formula, case, functional, energy of the quartet relative to the sextet [kJ/mol]
gaseous Fe(dmamp)3, dmamp: 1-dimethylamino-2-methyl-2-propoxo, ωB97M-V//PBE0-D3(BJ), 54.4